First-principles data

| compound | space group | method | computed Eg [eV] |
|---|---|---|---|
| TaNbC2 | P-6m2, hexagonal | PBEsol+SOC | 0.0 |